| Crystal | Space group | Case | Functional | Remark | Work function [eV] |
|---|---|---|---|---|---|
| ZrRu2Si2 | I4/mmm | (100) face, 8.1 Å thick | HISS | - | 4.96 |
| ZrNb3Al2C2 | P3m1 | (11-20) face, 4.7 Å thick | r2SCAN+rVV10 | - | 3.69 |
| Mg2Au4CuSn | R-3m | (10-10) face, 5.3 Å thick | vdW-DF2 | - | 4.77 |
| Ti3AgTe6 | R-3 | (11-20) face, 13.1 Å thick | DFT-PBEsol | - | 5.03 |
| Ag3Zn4Al4 | P-1 | (100) surface, 14.1 Å film | DFT-HSE06 | - | 4.32 |
| Cr2PdTe6 | - | two-dimensional structure | HISS | - | 5.70 |
| BaAuSn | P-6m2 | (11-20) surface, 9.8 Å film | DFT-HSE06 | doubtful | 3.55 |
| Ba2CuZn | P63/mmc | (10-11) face, 11.2 Å thick | BEEF-vdW | - | 2.48 |
| Sc4TiAs5 | - | (100)-cut slab, roughly 8 Å in thickness, corresponding to a {310} face of the cubic parent | MS0 | - | 3.93 |
| AgCu4 | I4/mmm | (110) surface, 3.8 Å film | DFT-HSE06 | - | 4.59 |
| Pt2GeBi | Pbcm | (100) face, 7.8 Å thick | r2SCAN+SOC | - | 4.18 |
| DyAu2In | Fm-3m | (110) face, 9.8 Å thick | DFT-PBEsol | - | 3.78 |
| CaPtGe | P213 | (001) face, 9.6 Å thick | DFT-PBEsol | - | 3.86 |
| MgNi2Al | P4/mmm | (110) face, 4.1 Å thick | HSEsol | - | 4.17 |
| SrCaAu2Ga2 | P-3m1 | (11-20) face, 9.1 Å thick | rev-vdW-DF2 | - | 3.51 |
| TaV5C4 | - | (100)-cut slab, roughly 12 angstroms thick, using the ordered phase's crystallographic axes | HISS+SOC | doubtful: the run may have ended in a false, metastable or unconverged electronic or spin state | 4.23 |